{"formula": "Lu3Ir intermetallic", "sg": "Pnma, orthorhombic", "xc": "r2SCAN", "avg. Bader vol. (Lu) [Å^3]": 20.5, "avg. Bader vol. (Ir) [Å^3]": 36.5}
{"formula": "CaCuP2O7", "sg": "P-1, triclinic", "xc": "r2SCAN+U", "avg. Bader vol. (Ca) [Å^3]": 12.1, "avg. Bader vol. (Cu) [Å^3]": 9.8, "avg. Bader vol. (P) [Å^3]": 2.8, "avg. Bader vol. (O) [Å^3]": 14.4}
{"formula": "Ti2Ni9Pt intermetallic", "sg": "P4/mmm, tetragonal", "xc": "r2SCAN", "avg. Bader vol. (Ti) [Å^3]": 8.8, "avg. Bader vol. (Ni) [Å^3]": 11.6, "avg. Bader vol. (Pt) [Å^3]": 16.6}
{"formula": "La5Sc4Pt4", "sg": "I4/m", "xc": "r2SCAN", "avg. Bader vol. (La) [Å^3]": 26.4, "avg. Bader vol. (Sc) [Å^3]": 15.8, "avg. Bader vol. (Pt) [Å^3]": 35.1}
{"formula": "Ba2BN2F", "sg": "Pnma, orthorhombic", "xc": "r2SCAN", "avg. Bader vol. (Ba) [Å^3]": 25.7, "avg. Bader vol. (B) [Å^3]": 3.9, "avg. Bader vol. (N) [Å^3]": 22.8, "avg. Bader vol. (F) [Å^3]": 16.3}
{"formula": "CeOsGe3", "sg": "I4mm", "xc": "r2SCAN", "avg. Bader vol. (Ce) [Å^3]": 20.9, "avg. Bader vol. (Os) [Å^3]": 22.5, "avg. Bader vol. (Ge) [Å^3]": 18.4}
{"formula": "Sc4ZnIn3", "sg": "P4/mmm", "xc": "r2SCAN", "avg. Bader vol. (Sc) [Å^3]": 13.4, "avg. Bader vol. (Zn) [Å^3]": 24.2, "avg. Bader vol. (In) [Å^3]": 31.0}
{"formula": "cupromolybdite (Cu3Mo2O9)", "xc": "r2SCAN+U", "avg. Bader vol. (Cu) [Å^3]": 9.9, "avg. Bader vol. (Mo) [Å^3]": 11.2, "avg. Bader vol. (O) [Å^3]": 15.7}
{"formula": "Pd5Sn2", "sg": "Ibam", "xc": "r2SCAN", "avg. Bader vol. (Pd) [Å^3]": 17.0, "avg. Bader vol. (Sn) [Å^3]": 16.2}
{"formula": "Ba2Pt3AgGa4 intermetallic", "sg": "P-4m2, tetragonal", "xc": "r2SCAN", "avg. Bader vol. (Ba) [Å^3]": 24.4, "avg. Bader vol. (Pt) [Å^3]": 26.8, "avg. Bader vol. (Ag) [Å^3]": 20.9, "avg. Bader vol. (Ga) [Å^3]": 16.1}
{"formula": "BaWO2F4", "sg": "P2/c, monoclinic", "xc": "r2SCAN", "avg. Bader vol. (Ba) [Å^3]": 24.3, "avg. Bader vol. (W) [Å^3]": 9.0, "avg. Bader vol. (O) [Å^3]": 17.4, "avg. Bader vol. (F) [Å^3]": 14.2}
{"formula": "CoNi6Rh2", "sg": "C2/m", "xc": "r2SCAN", "avg. Bader vol. (Co) [Å^3]": 10.6, "avg. Bader vol. (Ni) [Å^3]": 10.7, "avg. Bader vol. (Rh) [Å^3]": 14.1}
{"formula": "YZn2Ga intermetallic", "sg": "P6_3/mmc, hexagonal", "xc": "r2SCAN", "avg. Bader vol. (Y) [Å^3]": 16.2, "avg. Bader vol. (Zn) [Å^3]": 18.2, "avg. Bader vol. (Ga) [Å^3]": 21.2}
{"formula": "CaMgAgAu", "sg": "F-43m", "xc": "r2SCAN", "avg. Bader vol. (Ca) [Å^3]": 12.9, "avg. Bader vol. (Mg) [Å^3]": 7.6, "avg. Bader vol. (Ag) [Å^3]": 29.0, "avg. Bader vol. (Au) [Å^3]": 34.7}
{"formula": "strontium bismuth oxide (Sr2Bi2O5)", "sg": "Pnma, orthorhombic", "xc": "r2SCAN", "avg. Bader vol. (Sr) [Å^3]": 17.6, "avg. Bader vol. (Bi) [Å^3]": 24.2, "avg. Bader vol. (O) [Å^3]": 17.4}
{"formula": "HoFe6Ga6 intermetallic", "sg": "Immm, orthorhombic", "xc": "r2SCAN", "avg. Bader vol. (Ho) [Å^3]": 15.1, "avg. Bader vol. (Fe) [Å^3]": 12.7, "avg. Bader vol. (Ga) [Å^3]": 15.4}